Simulation summary

Task: estimate the r2SCAN+rVV10 result for Cu3Ga4Se8 (P1).
Answer: volume 22.2 Å^3/atom

Q: What does r2SCAN+rVV10 give for Tm11Sb2Te20 (P2/m)?
A: The volume is 33.4 Å^3/atom.